First-principles data

- PdAuSn₂ (space group No. 164): HSE12 (remark: doubtful) average electron speed at the Fermi level 12.79 10⁵ m/s
- Sr2MgCu (space group P4mm), on the lattice of Sr2MgAg: PBEsol (remark: doubtful) average electron speed at the Fermi level 4.578 10⁵ m/s
- AlYGaSn (space group Pmmm): PBEsol average electron speed at the Fermi level 7.009 10⁵ m/s, modulus of rigidity (Hill average) 38.05 GPa, modulus of elasticity (Hill average) 97.06 GPa, orientationally averaged unscreened plasma frequency 5.791 eV, ⟨ρλ⟩ (orientational average) 14.04 10⁻¹⁶ Ω m², ν (Hill average) 0.276
- WCu₂Ni (space group No. 47): SOGGA (remark: doubtful) average electron speed at the Fermi level 3.531 10⁵ m/s
- Ir₃In (space group No. 221): sX-LDA (remark: doubtful) average electron speed at the Fermi level 5.483 10⁵ m/s
- Y₂InP (space group No. 166): SG4 average electron speed at the Fermi level 4.608 10⁵ m/s
- TiHf₂Ga (space group No. 123): r²SCAN (remark: doubtful) average electron speed at the Fermi level 2.636 10⁵ m/s
- Ca₂AgIn (space group No. 123): HSE06 (remark: doubtful) average electron speed at the Fermi level 5.818 10⁵ m/s